Compound, Space group, System, Functional, Remark, Result
Al3Ba3As5, #167, barium interstitial, r2SCAN+rVV10 with HSE06 band edges, further charges may be stable, no-phonon line energy for hole trapping by the defect in charge state +1 1.10 eV; Franck-Condon shift d_FC for capture of a hole by a center of charge +1 0.12 eV; PL peak position for radiative hole capture by the +1 charge state 0.98 eV; full width at half maximum of the emission band at 300 K for hole capture at charge +1 0.19 eV
Ca2SnO4, Pbam, Li on Ca's site, r2SCAN with HSE06 band edges, -, "E_ZPL (electron capture, initial charge 0) 3.25 eV; Franck-Condon shift d_FC for capture of an electron by a center of charge 0 1.10 eV; average phonon energy for electron capture in charge state 0 52 meV; Huang–Rhys factor (lower bound) for electron capture in the 0 charge state 21.1; classical nonradiative multiphonon (NMP) barrier for electron capture in charge state 0 1.05 eV; emission maximum assuming radiative electron capture by a center of charge 0 2.15 eV"